{"formula": "surface dissociation step Hf(NH2)I4* + * → Hf(NH2)I3* + I* on Hf/N-terminated HfN(100)", "xc": "rev-vdW-DF2", "breaking Hf-I bond distance at the TS [angstrom]": 4.20, "magnitude of the imaginary vibrational wavenumber at the saddle point, slab kept rigid [cm⁻¹]": 19, "total net Bader charge of the adsorbed species in the TS geometry [e]": -1.22, "ΔE_ZPE‡ for the forward reaction [eV]": -0.01}